{"formula": "Li₂BaSrP₂", "sg": "C2/m, no. 12", "xc": "r²SCAN", "calculated band gap [eV]": 1.34}
{"formula": "AgCd2GaO4", "sg": "I-42m", "case": "(100) surface, 7.7 Å film", "xc": "HSE06", "calculated band gap [eV]": 1.71}
{"formula": "Mg₅IrPd₄", "sg": "P4/mmm, no. 123", "xc": "PBEsol", "calculated band gap [eV]": 0.00}
{"formula": "Nb₂MnPd", "sg": "P4/mmm, no. 123", "xc": "HSE03", "calculated band gap [eV]": 0.00}
{"formula": "Zr₂NbRh(110) surface", "sg": "P4/mmm, no. 123", "case": "9.3 Å thin film", "xc": "HSE06", "calculated band gap [eV]": 0.00}
{"formula": "HfZrNi₂GaSb", "sg": "Fdd2, no. 43", "xc": "HSE06", "calculated band gap [eV]": 0.66}
{"formula": "Sr2Cu2Zn", "sg": "C2/m", "xc": "HSE06", "calculated band gap [eV]": 0.00}
{"formula": "Cd₂Zn₃S₄Se(100) surface", "sg": "Imm2, no. 44", "case": "3.9 Å thin film", "xc": "PBEsol", "calculated band gap [eV]": 2.28}
{"formula": "MnFe3Ni", "sg": "R3m", "case": "(11-20) surface, 4.8 Å film", "xc": "HSE06", "calculated band gap [eV]": 0.00}
{"formula": "Cu2HfSSe2", "sg": "C2/m", "case": "(001) surface, 19.9 Å film", "xc": "BEEF-vdW", "calculated band gap [eV]": 0.69}
{"formula": "Sc5NiAg4", "case": "(110) film, about 9 Å thick (on the ordered crystal's own axes)", "xc": "PBEsol", "calculated band gap [eV]": 0.00}
{"formula": "GaAl2N3", "case": "(010) film, about 14 Å thick ({110} on the underlying cubic axes), with B for the outermost Al", "xc": "HSEsol", "calculated band gap [eV]": 3.15}
{"formula": "CoAsO₄", "sg": "C2/m, no. 12", "case": "atomically thin sheet, thickness of 2 layers", "xc": "sX-LDA", "calculated band gap [eV]": 5.27}
{"formula": "V₂Se₃(001) surface", "sg": "P1̄, no. 2", "case": "7.8 Å thin film", "xc": "HSE06", "remark": "not the ground state", "calculated band gap [eV]": 0.90}
{"formula": "Pd3Se", "sg": "I-4", "case": "(100) surface, 12.6 Å film", "xc": "HSE06", "calculated band gap [eV]": 0.00}
{"formula": "Pb₄CdS₅", "sg": "I4/m, no. 87", "xc": "HSE06", "calculated band gap [eV]": 1.45}
{"formula": "clinopyroxene CaZnGe₂O₆(001) surface", "sg": "C2/c, no. 15", "case": "10.5 Å thin film", "xc": "HSE06", "calculated band gap [eV]": 4.29}
{"formula": "Ta₅Nb₂MoC₈", "sg": "Pm, no. 6", "xc": "PBEsol", "calculated band gap [eV]": 0.00}
{"formula": "TaMnNiRh₅", "sg": "Pmmm, no. 47", "xc": "PBEsol+SOC", "calculated band gap [eV]": 0.00}
{"formula": "ZnO", "sg": "I4cm", "measured": "ZnO (phase not stated): band gap = 3.2 eV (near room temperature)", "xc": "HSE06", "calculated band gap [eV]": 2.64}
{"formula": "CoAg₂Cu₃(101̄0) surface", "sg": "P3̄m1, no. 164", "case": "9.2 Å thin film", "xc": "HSE06", "calculated band gap [eV]": 0.00}
{"formula": "CsAgBr₂", "case": "slab model of the (100) surface, film thickness ~10 Å", "xc": "PBEsol+D3(BJ)", "calculated band gap [eV]": 2.38}
{"formula": "WIrRh", "sg": "P2₁/m, no. 11", "xc": "r²SCAN", "calculated band gap [eV]": 0.00}
{"formula": "CoSeS", "sg": "P3m1, no. 156", "case": "atomically thin sheet, thickness of 3 layers", "xc": "r2SCAN+rVV10", "calculated band gap [eV]": 0.00}